Computed values

C9H10N4O3 (P-1) by r2SCAN+rVV10 => average electron effective mass 5.80 mₑ
K5AmO6 (C2/m) by DFT (r2SCAN) => average electron effective mass 35.00 mₑ